DFT results

r2SCAN gives the (11-20) surface of C14 ZrAl2 (P63/mmc) a surface energy of 1.7 J/m².
BEEF-vdW, on RPBE's structures predicts that a (111)-oriented C54 TiGe2 surface (slab: large) has an adsorption energy of O by BEEF-vdW of -0.96 eV.
r2SCAN+rVV10 gives a (010)-oriented orthorhombic VCu2CsSe4 surface (Ama2, No. 40) a surface energy of 0.2 J/m².
r2SCAN gives NaTl-type CdLi a formation energy of -0.3 eV per atom.
r2SCAN gives Cs2ZnOs(CN)6 (Fm-3m) a formation energy of -0.3 eV per atom.
r2SCAN gives tetragonal TlAc2Ge2 (P4/mbm, No. 127) a net magnetic moment of 0.0 μB per atom.
PBEsol predicts that a (411)-oriented tetragonal Cu8Ge surface (I4/mmm, No. 139) has a surface energy of 1.6 J/m².
r2SCAN+rVV10 predicts that orthorhombic CdCu2GeTe4 (Pmn2_1, No. 31) has a bulk modulus of 54 GPa.
r2SCAN+rVV10 predicts that the (001) surface of Bi23TcTe24Se24 (Cm) has a surface energy of 0.4 J/m².
r2SCAN+U predicts that MgGa8V7O24 (P-3m1) (remark: the magnetic order is undecided) has a largest atomic moment of 1.59 μB, a magnetisation of 0.37 T and a lead of parallel spins over the best other order of 0.0 meV per magnetic atom.
G0W0@r2SCAN gives orthorhombic BaBF5 (Pmn2_1, No. 31) (atoms: as cut) a calculated band gap by G0W0 of 12.36 eV.
r2SCAN+rVV10 gives monoclinic Ni2FeCa4C5 (C2/m, No. 12) a largest atomic moment of 2.41 μB, a magnetisation of 0.00 T and a lead of parallel spins over the best other order of -224 meV per magnetic atom.
r2SCAN predicts that Ho4Ni10Al21 (C2/m) has a density of 5.71 g/cm³, an energy above competing phases of 7 meV/atom and a states at Fermi level of 0.29 per eV per atom.
PBEsol predicts that orthorhombic CuZrGe (Pnma, No. 62) has a calculated band gap of 0.0 eV.
HSE06 gives hexagonal W17HfSe36 (P-6m2, No. 187) a calculated band gap of 0.0 eV.
TASK gives triclinic Sn4TiO10 (P-1, No. 2) a calculated excess of the least direct gap over the band gap in TASK of 0.22 eV.